intermetallic Pd7Al3(110) surface (No. 12), 15.4 Å thick by vdW-DF3-opt1 (remark: doubtful: it includes the strain energy of another functional's geometry) => surface formation energy 1.96 J m-2